Computed values

When the reaction O-[C3H9Si]* + Ru(EtCp)2 → O-Ru(EtCp)* + [C3H9Si]EtCp (Ru(EtCp)2 = bis(ethylcyclopentadienyl)ruthenium) at a full inhibitor layer of (dimethylamino)trimethylsilane (bound by SiMe3(NMe2) + H* → SiC3H9* + C2H7N; 3.4 per nm²) on amorphous TiO2 with 4.1 OH per nm² (1.46 nm² cell) is calculated with rev-vdW-DF2//r²SCAN+rVV10 (remark: not checked against measurements; a higher saddle may lie on the way; one patch of a glass that a learned potential made), the TS energy relative to separated reactants is 3.44 eV and the ΔE‡ (from the adsorbed state) is 4.10 eV.

We ran HSE06 on r²SCAN geometries on a Ga atom (neighbours O at 1.85, 1.88 and 1.90 Å; H at 1.53 Å; nearest metal Ga at 2.97 Å; 1.53 Å from the defect) at interstitial H (charge -1; as H on metal; nearest metals Ga at 1.5 Å, In at 3.0 Å, Ga at 3.2 Å, Ga at 3.4 Å and Ga at 3.5 Å) in underdense amorphous InGaZnO₄ of density 4.75 g/cm³ (remark: such values missed their lab check; a learned potential made the glass; usually not the lowest form at this charge) and found that its ⁷¹Ga quadrupolar coupling constant C_Q is -32.3 MHz and its quadrupolar asymmetry parameter η_Q is 0.28.

When the reaction Mg(NMe2)2* → Mg vacancy + Mg(NMe2)2(g) at a top Mg atom (originally bonded to 5 F) on (110) MgF₂ (in-plane supercell area: 1.58 nm2) is calculated with rev-vdW-DF2//r²SCAN+rVV10 (remark: not checked against measurements; a state may be metastable), the energy required for desorption of the etch product is 3.15 eV.

We ran transition-state theory on HSE06-D3(BJ)//r²SCAN+rVV10 on the reaction O-ZrCl3* + H2O → O-ZrCl2(OH)* + HCl (co-reactant's ligand exchange; following O-H* + ZrCl4 → O-ZrCl3* + HCl; the grafted Zr is bonded to one O and one OH of the surface) on α-cristobalite SiO₂(101) with 4.9 single Si-OH groups per nm² (1.63 nm² simulation cell) (remark: r2SCAN+rVV10 missed its lab check on barriers; the products lie above the transition state) and found that its base-10 logarithm of the rate constant (s⁻¹) at 400 °C, with the adsorbed state as the initial state is 6.9.

When the close-packed A-step edge (square microfacet) on the (111) face of Al (aluminum) in Fm3̄m (1 ML high, unreconstructed) is calculated with LDA on rescaled PBEsol geometries (remark: the same calculation in r2SCAN+rVV10 missed its lab check; not converged with the slab's thickness or the k-mesh), the isolated-step energy per unit length (extrapolated from terrace widths of 6.6 to 13.9 Å) is 87.1 meV/Å.

We ran r2SCAN meta-GGA on Ru at the Σ9 (114)[1-10] symmetric tilt grain boundary in bcc Mo (substituting for Mo, 4.75 solute atoms per nm²) and found that its closest Ru-Mo approach is 2.50 Å, its Bader-analysis charge state of the ruthenium solute (negative = electrons gained) is -1.02 e and its dilation normal to the GB plane relative to the clean GB is -0.14 Å.

When the gas-phase dissociative ionization e⁻ + BMe2(NEtMe) → BMe2 + NEtMe⁺ (rearranged) + 2 e⁻ is calculated with B2GP-PLYP-D3(BJ)//ωB97X-D3(BJ) (remark: not checked against measurements), the E_th (thermochemical, 0 K) is 10.38 eV.

We ran PBEsol ΔSCF on r²SCAN+rVV10 geometries on a Br atom (in Br3Ti; bonded to Ti, and to Si of the surface; one of 2 alike) of reacted TiBr4 (split into Br3Ti (on Si) and Br (on Si)) on bare Si(100), with buckled dimers (p(2×2)) (coverage 0.85 per nm²) (remark: its lab check passed, but had no case like this; other products may be lower) and found that its Br 3d5/2 core-level binding energy (CLBE, from the surface's pre-adsorption vacuum level, aligned to one measured peak) is 74.81 eV.

When the silicon-magnesium pair (Si_Hf–Mg_Hf) in HfO₂ (hafnium oxide) in Pca2₁ (lowest-energy configuration for each charge state) is calculated with HSE06 hybrid DFT (remark: the supercell may bias an open shell's anisotropy; its two charges lie on unlike sites or axes; not checked against measurements), the CTL (-2/-3) referenced to the valence band edge, cell volume changed hydrostatically by -1.5% is 5.345 eV, the CTL (-2/-3) referenced to the valence band edge, cell volume changed hydrostatically by +1.5% is 4.997 eV, the defect level E(-2/-3) − E_v, (001) biaxial strain of -2% is 5.665 eV, the (-2/-3) charge transition level above the VBM at -1% strain under uniaxial stress along [100] is 5.186 eV and the (-2/-3) charge transition level above the VBM at +1% strain under uniaxial stress along [100] is 5.148 eV.

When the reaction Si-N + NH3 → Si-NH2 + H-N of one molecule with one Si-N bond in Si₄₀O₄₀N₁₈C₁₀H₁₄ model of amorphous SiOCN with 11 at.% hydrogen (at one 1.75 Å bond picked for a low transition state and for a low product, with the attacked Si bonded to 2 O and 2 N, and the leaving N to 3 Si at angles of 125° and 126° to the bond) is calculated with PBE0-D3(BJ) on r²SCAN+rVV10 geometries (remark: barely checked against measurements; the glass is a bond-switching model; probably about 0.2 eV too low, to judge by coupled cluster on molecules), the E_TS (vs. free gas + empty glass) is 0.46 eV and the E_a (from the molecule's lowest state next to the bond) is 1.12 eV.

When gaseous TiCl2(NH3)⁻ (anion of: amminedichlorotitanium) is calculated with ωB97M-V//ωB97X-D3(BJ) (remark: a ground state's spin is unsure; spin-contaminated), the spin multiplicity of the ground state is 2.

We ran r2SCAN meta-GGA on an O atom (bonded to 2 Ga and 1 Zn; 2.96 Å from the defect) at an O vacancy holding one H (charge -1; as H on metal; the missing O was bonded to 1 Ga and 3 Zn; nearest metals Ga at 1.5 Å, Zn at 1.7 Å, Zn at 1.8 Å, Zn at 2.0 Å and Ga at 3.3 Å) in amorphous gallium zinc oxide with an atomic Ga:Zn ratio of 1:1 (remark: not checked against measurements; a learned potential made the glass; metals trap two of the electrons, and in HSE06 such forms are almost never as stable as charge +1; without the cell's charged background, about 0.2 eV higher per unit of positive charge; with the core hole its sign may differ) and found that its initial-state chemical shift of the O 1s binding energy from its mean in the defect-free film is -0.13 eV and its O 1s binding energy shift in the initial-state approximation, relative to the same atom without the defect is 0.14 eV.

We ran transition-state theory with Eckart tunneling on CCSD(T)//ωB97X-D3(BJ) on the gas-phase abstraction ScCl3 + H → ScCl2 + HCl (remark: not checked against measurements; in ωB97M-V at 300 °C it's limited by the products' separation, so only an upper bound; overstated, as the saddle lies below the reactants; its basis overbinds saddles with such heavy atoms, so the barrier is probably too low) and found that its log₁₀ of the second-order rate constant (cm³ molecule⁻¹ s⁻¹) in the infinite-pressure limit at 100 °C is -19.8, its log₁₀ of the second-order rate constant (cm³ molecule⁻¹ s⁻¹) in the infinite-pressure limit at 200 °C is -17.2, its log₁₀ of the second-order rate constant (cm³ molecule⁻¹ s⁻¹) in the infinite-pressure limit at 300 °C is -15.6 and its log₁₀ of the second-order rate constant (cm³ molecule⁻¹ s⁻¹) in the infinite-pressure limit at 400 °C is -14.4.

When the gas-phase dissociative ionization e⁻ + Ta(NtBu)Br3 → TaBr3 + NtBu⁺ (rearranged) + 2 e⁻ is calculated with PBE0-D3(BJ)//ωB97X-D3(BJ) (remark: not checked against measurements; a ground state's spin is unsure), the E_th (thermochemical, 0 K) is 12.18 eV.

We ran DFT-LDA on Y-doped rutile TiO₂ with 2 Y replacing Ti and 1 O vacancy per 8 formula units ((110) film, biaxial strain ε = -2%, minimum-energy configuration among those sampled, P1) (remark: not checked against measurements; for one orientation of the dopants) and found that its energy cost of straining the stress-free cell is 34.3 meV per formula unit and its average in-plane stress σ_avg (> 0 for tension) is -6.4 GPa.

When the gas-phase reaction BH2(SiMe3) → BH2 + SiMe3 is calculated with PBE0-D3(BJ), the B-Si bond length to the leaving ligand in the reactant is 2.014 Å, the total WMBO to the leaving ligand is 0.96, the relaxed force constant of the bond that breaks is 203 N/m, the QTAIM charge of the leaving ligand in the reactant is 0.61 e and the unrelaxed electronic dissociation energy is 370 kJ/mol.

We ran rev-vdW-DF2 on CH₃CH₂CH₃ on the (111) surface of rhodium and found that its change in zero-point energy upon adsorption is -0.03 eV, its net Bader charge of the adsorbate is 0.00 e, its work function change upon adsorption at one adsorbate per 1.01 nm² is -0.47 eV and its highest harmonic wavenumber of the adsorbate is 2999 cm-1.

When tin at the zirconium position in monoclinic zirconia (charge +1, spin 1/2, about C1 symmetry, nucleus: Zr with 7 O at 2.05 to 2.27 Å, 2.27 Å from the atom with the most spin) is calculated with HSE06 hybrid DFT (remark: the isotropic part lacks core polarization), the axial hyperfine parameter b of ⁹¹Zr (defined by A∥ = a + 2b) is 0.55 MHz.

We ran RPBE + Boltzmann transport on Au (gold) and found that its phonon-limited electron mean free path at 295 K, calculated as ρλ divided by the phonon-limited resistivity is 26.8 nm and its current-weighted average mean free path of electrons at 295 K is 27.7 nm.

We ran rev-vdW-DF2 on a layer of Pt adatoms on Si-terminated PtSi (011) (axes b < a < c) (periodic surface cell of 1.58 square nanometres) (remark: not checked against measurements; the surface itself rearranges; at best metastable in rev-vdW-DF2; lies above a mixture of thinner and denser layers in rev-vdW-DF2) and found that its ΔE_f per adsorbate at 5.1 nm^-2 vs. Pt(s), mean is 0.16 eV.

When the O-loss channel forming As(O)H⁻ in DEA to gaseous AsO₂H is calculated with r²SCAN-D4//ωB97X-D3(BJ) (remark: not checked against measurements), the E_th (thermochemical, 0 K) is 2.29 eV.

We ran r2SCAN meta-GGA on arsenic at the scandium position in cubic scandium oxide (at the 8a Wyckoff position with 6 O nearest neighbours, average distance 2.12 Å) and found that its shortest As–O bond length, q = +2 is 1.87 Å, its displacement of As from the lattice site in charge state +2 is 0.01 Å, its shortest As–O bond length, q = 0 is 1.98 Å and its displacement of As from the lattice site in charge state 0 is 0.14 Å.

When the gas-phase abstraction reaction of H atoms with SiCl₄ to give SiCl₃ and HCl is calculated with transition-state theory with Eckart tunneling on PW6B95-D3(BJ)//ωB97X-D3(BJ), the log₁₀ of the second-order rate constant (cm³ molecule⁻¹ s⁻¹) in the infinite-pressure limit at 100 °C is -19.7, the log₁₀ of the second-order rate constant (cm³ molecule⁻¹ s⁻¹) in the infinite-pressure limit at 200 °C is -17.7, the log₁₀ of the second-order rate constant (cm³ molecule⁻¹ s⁻¹) in the infinite-pressure limit at 300 °C is -16.3 and the log₁₀ of the second-order rate constant (cm³ molecule⁻¹ s⁻¹) in the infinite-pressure limit at 400 °C is -15.4.

When an N atom (in C2H6N; bonded to 2 C, and to In of the surface) of the adsorbed product of the step SiMe3(NMe2) → SiMe3* + NMe2* on bare InP(110) (coverage 0.68 per nm²) is calculated with PBEsol ΔSCF on r²SCAN+rVV10 geometries (remark: not checked against measurements; the product may have lower forms), the XPS chemical shift of N 1s with respect to N bonded to 2 C and one Si in gaseous (dimethylamino)trimethylsilane is -1.98 eV.

When C on Al's site next to interstitial O in alpha-Al2O3 in R-3c (charge -3, atom: C with 2 O at 1.25 to 1.28 Å and 1 Al at 1.86 Å, part of the defect) is calculated with r²SCAN ΔSCF (remark: such values missed their lab check), the C 1s initial-state CLS vs. C_Al (q = +1) is -6.42 eV.

We ran HSE06 hybrid DFT on Zn on Ga's site in free-standing monolayer GaS and found that its q at E_F = E_VBM + E_g/2 is -1 e, its highest accessible stable charge state q is 1 e and its smallest stable q (signed) is -1 e.

When the fcc Ir(111) / 7 atomic planes of bcc Mo(110) / fcc Ir(111) junction (listed from the bottom up, matched at 15:14:15 surface cells, strained by up to 1.4%, each crystal's close-packed rows turned from the last one's by 11° then 11°, the two leads aligned) is calculated with PBEsol + Landauer transport (remark: the same calculation in r2SCAN missed its lab check on sharp joins of pure metals; an idealized interface), the resistance-area product is 1.65 fΩ m², the mean probability of electron backscattering at the interface is 75.9 % and the conductance per area from the Landauer formula is 0.4607 ×10¹⁵ S/m².

We ran rev-vdW-DF2 on Pt(acac)2* on the Pt(111) surface (acac: acetylacetonate) (remark: this method missed its lab check on binding energies) and found that its free energy of adsorption with harmonic vibrational contributions at 200 °C and 10 Pa is -0.85 eV, its free energy of adsorption with harmonic vibrational contributions at 300 °C and 10 Pa is -0.51 eV and its free energy of adsorption with harmonic vibrational contributions at 400 °C and 10 Pa is -0.17 eV.

When the reaction of [Cu(H₂O)₆]²⁺ with C₅H₇O₂⁻ in water to give [Cu(C₅H₇O₂)(H₂O)₄]⁺ and 2 H₂O (ligand, in any protonation state: acetylacetonate) is calculated with ωB97M-V/C-PCM//B3LYP-D4 with no outer waters (remark: the same calculation in ωB97M-V/SMD missed its lab check), the log10 of the stability constant at 25 °C is 25.4.

We ran detailed balance with unit sticking on optB88-vdW//rev-vdW-DF2 on cyclic CH₂CH₂CH₂CH₂CH₂ adsorbed on the Ru(0001) surface (remark: the same calculation in rev-vdW-DF2 missed its lab check on binding energies) and found that its desorption rate constant at 200 °C, log10(k/s⁻¹) is 8.8, its desorption rate constant at 300 °C, log10(k/s⁻¹) is 10.0 and its desorption rate constant at 400 °C, log10(k/s⁻¹) is 10.9.

When Th at the Ir/TaN coincidence phase boundary, (111) plane of Ir against the Ta-terminated (0001) plane of WC-type TaN (1.02 nm² of interface per solute atom, surface cell ratio 16:13, relative rotation 13.9°, residual TaN strain 2.7% / 2.7%) is calculated with r2SCAN meta-GGA (remark: this method missed its lab check; an idealized interface, with no sites tried inside the TaN; the host has moments that may be an artifact; the conductor would break within itself first), the solute-induced change in the work of separation per solute atom in the Rice-Wang model, solute on the TaN side after fracture (negative = embrittling) is -1.09 eV and the ΔW_sep (solute on the TaN fracture surface) is -0.17 J m⁻².

We ran ωB97M-V//ωB97X-D3(BJ) on gaseous VF3 (name: vanadium trifluoride) and found that its V 3d character of the orbital vacated on vertical ionization is 79 %, its F 2p character of the orbital vacated on vertical ionization is 17 %, its proportion of the orbital vacated on vertical ionisation lying outside the occupied shells of the free atoms is 4 % and its hole-orbital RMS radius (vertical ionisation) is 1.0 Å.